Computed values

Q: What does HSE06 give for an O vacancy near the interface of SiO2 on the polar faces of Al0.25Ga0.75N (5.6 Å into the amorphous SiO2 from interface 1, the metal face, (0001), of Al0.25Ga0.75N against SiO2, at a site bonded to 2 Si, Fermi level at the VBM of Al0.25Ga0.75N, against O2 molecules) (remark: one site in one model; not checked against measurements)?
A: The ΔHf (q = 0) is 6.31 eV.